{"compound": "hydrogen loss from adsorbed CH3OH (CH3OH* → CH3O* + H*) on the Ir(111) slab carrying 1.9 preadsorbed C5H4Me groups per nm²", "system": "1.61 nm² cell", "method": "optB88-vdW//rev-vdW-DF2", "remark": "not checked against measurements", "energy of reaction with all species adsorbed separately [eV]": 0.07}
{"compound": "NH3-aided aqueous reaction of water with the SiO2 model cluster Si(OSiH3)(OH)F-OSiH3 that breaks the Si–O bond", "system": "3 further explicit waters, etchant at 1 mol/L, associative path", "method": "ωB97M-V/C-PCM//B3LYP-D4", "remark": "this method missed its lab check; the change with temperature is unreliable", "log10(k_Eyring/s⁻¹) per bond at 80 °C with 1 mol/L etchant": 3.1}
{"compound": "bare TiO2-terminated tetragonal SrTiO3(001) after adsorption of 0.8 HCl per nm²", "system": "1.21 nm² cell", "method": "rev-vdW-DF2//r²SCAN+rVV10", "vacuum level shift relative to the unmodified surface, referenced to the electrostatic potential deep in the slab [eV]": 0.54}
{"compound": "amorphous ternary oxide containing gallium and zinc in a mole ratio of 1 to 5", "system": "Zn atom (bonded to 4 O; 2.41 Å from the defect) at interstitial H (charge +1; as a hydroxyl; nearest metals Zn at 2.3 Å, Zn at 2.3 Å, Zn at 2.4 Å, Zn at 2.6 Å and Zn at 2.9 Å)", "method": "r²SCAN", "remark": "such values missed their lab check; a learned potential made the glass", "zinc-67 quadrupolar coupling C_Q [MHz]": -29.1, "asymmetry parameter of the nuclear quadrupole interaction": 0.53}
{"compound": "oxygen vacancy (V_O) close to the interface of indium-terminated InAs(001) with Al2O3", "system": "4.5 Å into the amorphous Al2O3 from interface 2, the lower cation-terminated (001) face of InAs against Al2O3, at a site bonded to 3 Al", "method": "HSE06", "remark": "one site in one model; shallow levels aren't counted; includes a wider rearrangement of the stack; a nearby site is lower; a lower state of another sort isn't counted; a lower structure may be missing", "stable charge from the valence band maximum to the conduction band minimum of InAs [e]": 2}
{"compound": "cubic CoSi2", "space_group": "Fm-3m, cubic", "system": "Bi in solid solution, rich limits set by the pure elements or spontaneous vacancies, ignoring other compounds", "method": "r²SCAN", "remark": "this method missed its lab check; this route is in doubt", "Co-rich equilibrium activation enthalpy of diffusion via V_Si, with its most stable site as the zero of energy [eV]": 2.28, "activation energy for Si-vacancy-mediated diffusion at equilibrium under Si-rich conditions, referenced to the most stable site [eV]": 2.90}
{"compound": "otherwise hydrogen-terminated Si(110) surface", "system": "reaction Ge2H5* + H* → GeH2* + GeH4(g) (elimination from an adsorbed fragment; the group's GeH3 leaves with the other site's H, and its Ge atom bonds to that site) at two bonded surface atoms (Si-Ge2H5 and Si-H), 1.25 nm² cell", "method": "HSE06-D3(BJ)//r²SCAN+rVV10 with a ωB97M-V cluster correction", "remark": "not checked against measurements", "reaction energy to the separated products [eV]": 2.00, "reaction energy excluding product desorption [eV]": 1.79, "ΔE for desorption of the volatile product [eV]": 0.21}
{"compound": "a bilayer of ZrSSe (S-Zr-Se from the bottom) on HfSe2 in AbC CbA stacking", "system": "sites lettered from the bottom, anions in capitals, strained to a common lattice", "method": "HSE06-D3(BJ) on r²SCAN+rVV10 geometries", "remark": "not checked against measurements; sensitive to the layer spacing, which this method didn't relax", "E_tot − E_tot(AbC AcB stacking) [meV per unit cell]": 106.22}
{"compound": "diffusion of the interstitial Cu along the Σ5 (210)[001] symmetric tilt grain boundary in rock-salt ZrN", "method": "RPBE", "remark": "not checked against measurements", "defect segregation energy with respect to bulk ZrN (negative = bound) [eV]": -7.11}
{"compound": "beta-Si3N4", "system": "point defect S_N, 2c (on the threefold axis) N site, charge -1, no free-carrier scattering, 1e20 defects/cm³, 300 K, relaxation-time approximation", "method": "HSE06 (partly with r²SCAN force constants) + T-matrix and Boltzmann transport", "remark": "the same calculation in r2SCAN missed its lab check on dopants that give free carriers; the defect's scattering is probably a little low; this method makes the pure crystal's conductivity far too high", "cut-off frequency below which phonon modes account for 50% of the lattice heat conduction [THz]": 3.2, "Λph at 50% cumulative κph [nm]": 450}
{"compound": "Cu", "space_group": "Fm-3m", "system": "solute Pt on the (111) surface, unreconstructed, with the A step (close-packed, with a square microfacet), on the vicinal (557) surface with terraces 12.4 Å wide, one Pt per 7.6 Å of step", "method": "RPBE on rescaled PBEsol geometries", "remark": "the same calculation in r2SCAN+rVV10 missed its lab check; the binding is too near zero to tell its sign", "terrace-to-step segregation energy (lowest-energy site on each, positive for enrichment at steps) [eV]": 0.02, "change in step line energy upon Pt segregation from the terrace to the step edge [meV/Å]": -3, "dilute-limit Boltzmann estimate of log10(best step site occupancy/best terrace site occupancy) at 25 °C": 0.4, "dilute-limit Boltzmann estimate of log10(best step site occupancy/best terrace site occupancy) at 200 °C": 0.3, "dilute-limit Boltzmann estimate of log10(best step site occupancy/best terrace site occupancy) at 400 °C": 0.2}
{"compound": "zinc blende InP", "space_group": "F-43m, cubic", "system": "vacancy-mediated Be diffusion on the In sublattice, path: the lowest for long-range travel, charge -4", "method": "r²SCAN", "remark": "the pair may not be bound", "migration energy ΔEm [eV]": 2.08}
{"compound": "dissociation of adsorbed HCHO into adsorbed HCO and H on CO-precovered Mo(110) (12.5 CO per nm²)", "system": "1.12 nm² cell", "method": "optB88-vdW//rev-vdW-DF2", "remark": "the same calculation in rev-vdW-DF2 missed its lab check on clean surfaces' barriers; the barrier may be too high, as the path starts above the reactants' lowest state; any barrier to entering the layer is left out", "transition-state energy referenced to the vapor-phase reactant [eV]": -0.14}
{"compound": "AlH3(N(CH3)3) adsorbed on Al-terminated Al3Ti(110) precovered with 15.0 F per nm²", "system": "1.4 nm² cell", "method": "r²SCAN+rVV10//rev-vdW-DF2", "remark": "the same calculation in rev-vdW-DF2 missed its lab check on clean surfaces; the surface itself rearranges; the layer rearranges into a lower form than its reference; an adsorbed state may be short-lived; it may split as it lands; may include a further rebuilding of the surface; it binds differently on the clean surface", "shift in adsorption energy vs. the clean surface (positive if weaker) [eV]": 0.91}
{"compound": "α-quartz SiO2", "system": "N_O-Li_i, net spin 1 μB at charge -1 and 0 μB at charge -2, in a metastable form at charge -2", "method": "HSE06", "remark": "one charge is never the lowest (negative U); the pair isn't bound at some charges; such energies were too low in their lab check", "vertical optical ionization energy, electron to the conduction band, initial charge state -2 [eV]": 2.95, "vertical transition energy for radiative hole capture, initial charge state -2 [eV]": 4.87}
{"compound": "amorphous ternary oxide containing indium and gallium in a mole ratio of 1 to 2", "system": "O atom (bonded to 3 Ga; to 1 In and 2 Ga without the defect; 3.50 Å from the defect) at an O vacancy holding two H (charge +2; as one H on metal and a hydroxyl; the missing O was bonded to 2 In and 1 Ga; nearest metals Ga at 1.9 Å, In at 2.3 Å, In at 2.4 Å, In at 3.4 Å and Ga at 3.5 Å)", "method": "r²SCAN", "remark": "not checked against measurements; a learned potential made the glass; includes a lasting rearrangement of the glass; without the cell's charged background, about 0.2 eV higher per unit of positive charge; with the core hole its sign may differ", "initial-state ΔBE(O 1s) vs. the O mean in the defect-free film [eV]": 0.37, "initial-state chemical shift of the O 1s XPS binding energy from the same atom's defect-free value [eV]": 0.39}
{"compound": "cubic Y2O3", "space_group": "Ia-3, cubic", "system": "point defect Bi_Y, charge -1, spin 1/2, on the Y site with 6 O at a mean 2.28 Å, about C3 symmetry, nucleus: O with 3 Y at 2.20 to 2.30 Å and 1 Bi at 2.37 Å, 2.37 Å from the atom with the most spin, mean of 3 alike", "method": "PBEsol on HSE06 geometries", "remark": "this charge is never the stable one", "isotropic part of the ¹⁷O hyperfine tensor [MHz]": -20.3, "axial component of the ¹⁷O hyperfine tensor, (A∥ − A_iso)/2 [MHz]": -6.52, "¹⁷O nuclear quadrupole coupling e²Qq/h [MHz]": -2.17, "spin density integrated over the atom's Voronoi cell [electrons]": 0.060}
{"compound": "bulk diffusion of Ru in fcc Rh", "method": "GGA-PBEsol", "remark": "the same calculation in r2SCAN missed its lab check; not relaxed in its magnetic state", "activation energy for diffusion (including any defect formation energy) [eV]": 4.44}
{"compound": "gas-phase dissociation MoF5(hmds) → MoF4(hmds) + F", "system": "hmds: bis(trimethylsilyl)amido", "method": "PBE0-D3(BJ)//ωB97X-D3(BJ)", "remark": "not checked against measurements", "dissociation energy at 0 K [eV]": 3.22}
{"compound": "reaction MoCl5(g) + 39/4 SiH2I2(g) → MoSi2(s) + 5/4 SiCl4(g) + 13/2 SiHI3(g) + 13/2 H2(g)", "method": "CCSD(T) with measured sublimation enthalpies and rev-vdW-DF2's formation energy of the solid", "ΔHr at 298 K [eV]": -6.93}
{"compound": "amorphous ternary oxide containing indium and gallium in a mole ratio of 1 to 1", "system": "H atom (neighbours In at 1.76 Å (which has 5 O); nearest O at 2.65 and 2.67 Å) at interstitial H (charge -1; as H on metal; nearest metals In at 1.8 Å, Ga at 2.9 Å, Ga at 3.0 Å, Ga at 3.2 Å and Ga at 3.3 Å)", "method": "HSE06 on r²SCAN geometries", "remark": "such values missed their lab check, which had only other elements; a learned potential made the glass; usually not the lowest form at this charge", "²H NMR quadrupolar coupling parameter C_Q [MHz]": 0.055, "asymmetry parameter of the nuclear quadrupole interaction": 0.10}
{"compound": "monoclinic P21/c Hf0.5Zr0.5O2 with 3.12% cation-site Sr doping and 1.56% of O sites vacant for charge compensation", "system": "clamped to the polar phase's (111) plane at +2% biaxial strain, in its own lowest orientation, one quasi-random Zr16Hf15SrO63 cell", "method": "HSE06 on r²SCAN+rVV10 geometries", "remark": "not checked against measurements", "highest occupied level relative to that of the polar Pca2_1 film, aligned at the anions [eV]": -0.08, "lowest unoccupied level relative to that of the polar Pca21 film, aligned at the anions [eV]": -0.05}
{"compound": "H_i defect in amorphous Ga-Zn oxide, cation ratio Ga:Zn = 1:2", "system": "156-atom sample no. 6, Fermi level at the conduction band minimum, against ½H2", "method": "HSE06", "remark": "a learned potential made the glass; the activation energy is too high, to judge by measurements", "E_f + Em (lowest formation energy, long-range migration barrier), q = +1 [eV]": 0.64}
{"compound": "gas-phase dissociation CoCp(CO)(py)⁺ → CoCp(py) + CO⁺", "system": "py: pyridine", "method": "ωB97M-V//ωB97X-D3(BJ)", "remark": "not checked against measurements; the double hybrid and the other functionals disagree", "E_diss at 0 K [eV]": 9.72}
{"compound": "amorphous In-Ga-Zn-O (In:Ga:Zn = 1:4:1)", "system": "O atom (bonded to 1 In and 2 Ga; 3.58 Å from the defect) at an O vacancy holding two H (charge +2; as one H on metal and a hydroxyl; the missing O was bonded to 1 In, 1 Ga and 2 Zn; nearest metals Zn at 1.9 Å, Zn at 2.0 Å, Ga at 2.2 Å, In at 2.4 Å and Ga at 3.5 Å)", "method": "LAK on r²SCAN geometries", "remark": "such values missed their lab check; a learned potential made the glass; the structure isn't a minimum in HSE06", "¹⁷O quadrupole coupling constant (C_Q) [MHz]": 4.77}
{"compound": "hydroxylated rutile-phase SnO2(110) bearing 4.7 terminal and 4.7 bridging OH groups per nm²", "system": "reaction O-H* + SnCl2 → O-SnCl* + HCl (first ligand exchange), 1.29 nm² cell", "method": "transition-state theory on HSE06-D3(BJ)//r²SCAN+rVV10", "remark": "r2SCAN+rVV10 missed its lab check on barriers; a lower path may exist; other bonds change too; sensitive to the slab's thickness; the products lie above the transition state", "lg(k/s⁻¹), adsorbed state → TS, at 100 °C": 1.0, "lg(k/s⁻¹), adsorbed state → TS, at 200 °C": 3.5, "lg(k/s⁻¹), adsorbed state → TS, at 300 °C": 5.2, "lg(k/s⁻¹), adsorbed state → TS, at 400 °C": 6.3}
{"compound": "amorphous In-Ga-Zn-O (In:Ga:Zn = 1:2:1)", "system": "Ga atom (with a share of the trapped electrons; neighbours O at 1.84, 1.89 and 1.91 Å; nearest metal In at 2.85 Å; 1.7 Å from the defect) at an O vacancy (charge 0; the missing O was bonded to 1 In, 1 Ga and 1 Zn; nearest metals Ga at 1.7 Å, In at 1.8 Å, Zn at 1.9 Å, Ga at 3.7 Å and In at 4.0 Å)", "method": "HSE06 ΔSCF on r²SCAN geometries", "remark": "not checked against measurements; a learned potential made the glass", "Ga 2p XPS binding energy shift vs. the mean over Ga atoms in the defect-free film [eV]": -0.11}
{"compound": "monoclinic HfO2", "space_group": "P21/c", "system": "Er on Hf's site, charge -1", "method": "GGA-PBEsol", "distance between Er and its 5th closest O neighbour [angstrom]": 2.27, "k_stretch(Er–O) for the 5th nearest O [eV/Å²]": 3.1, "distance between Er and its 6th closest O neighbour [angstrom]": 2.29, "k_stretch(Er–O) for the 6th nearest O [eV/Å²]": 1.9, "distance between Er and its 7th closest O neighbour [angstrom]": 2.30, "k_stretch(Er–O) for the 7th nearest O [eV/Å²]": 2.2}
{"compound": "amorphous In-Ga-Zn-O (In:Ga:Zn = 4:1:1)", "system": "O atom (of those within 4 Å) whose 1s level changes most at an O vacancy (charge 0)", "method": "r²SCAN with half a core hole", "remark": "such values missed their lab check; a learned potential made the glass; some sites may ionize in a larger cell; some sites aren't minima in HSE06; some sites include a lasting rearrangement of the glass", "1σ spread of the O K-edge absorption centroid over 25 sites [eV]": 0.34, "center of gravity of the O K-edge absorption between 528 and 548 eV, averaged over the 4 sites with 2 In and 1 Ga nearest neighbors (1 eV broadening, calibrated against the experimental ZnO peak) [eV]": 538.59, "center of gravity of the O K-edge absorption between 528 and 548 eV, averaged over the 3 sites with 2 In and 1 Zn nearest neighbors (1 eV broadening, calibrated against the experimental ZnO peak) [eV]": 538.45, "centre of gravity of the oxygen K-edge absorption spectrum over 528–548 eV, with 1 eV broadening and calibration to the measured peak of ZnO, averaged across the 3 sites with 3 In as bonded neighbours [eV]": 538.28, "center of gravity of the O K-edge absorption between 528 and 548 eV, averaged over the 3 sites with 3 In and 1 Zn nearest neighbors (1 eV broadening, calibrated against the experimental ZnO peak) [eV]": 538.32, "centre of gravity of the oxygen K-edge absorption spectrum over 528–548 eV, with 1 eV broadening and calibration to the measured peak of ZnO, averaged across the 6 sites with 4 In as bonded neighbours [eV]": 538.15}
{"compound": "gaseous P(O)H2", "system": "name: dihydridooxophosphorus", "method": "binary-encounter-Bethe (BEB) theory on G0W0 levels//ωB97X-D3(BJ)", "remark": "not checked against measurements", "total electron-impact ionization cross section Q_ion(10 eV) [Å²]": 0.00628, "total electron-impact ionization cross section Q_ion(12 eV) [Å²]": 0.157, "total electron-impact ionization cross section Q_ion(15 eV) [Å²]": 0.681, "total electron-impact ionization cross section Q_ion(20 eV) [Å²]": 1.90, "total electron-impact ionization cross section Q_ion(30 eV) [Å²]": 3.74, "total electron-impact ionization cross section Q_ion(50 eV) [Å²]": 5.29}
{"compound": "monoclinic ZrO2", "space_group": "P21/c, monoclinic", "system": "point defect Ni_Zr, charge +2, spin 1, about C1 symmetry, nucleus: O with 1 Ni at 1.86 Å and 2 Zr at 2.11 to 2.17 Å, 2.59 Å from the atom with the most spin", "method": "r²SCAN on HSE06 geometries", "remark": "a lower, rearranged state exists", "¹⁷O nuclear quadrupole coupling e²Qq/h [MHz]": -7.53, "spin density integrated over the atom's Voronoi cell [electrons]": 0.035}
{"compound": "adsorbed cyclo[CH(CH2CH3)CH2CH2CH2CH2] on the Al-terminated NiAl(100) surface", "method": "rev-vdW-DF2", "ΔZPE of adsorption [eV]": -0.04, "Bader net charge Q_ads [e]": -0.15, "adsorbate-induced work function change, one adsorbate per 1.0 nm² [eV]": -0.44, "highest-frequency harmonic mode of the adsorbate [cm^-1]": 3005}